First-principles data

Ba2Zn5O7 (space group Cmc21) / r2SCAN / heat of formation -1.96 eV/atom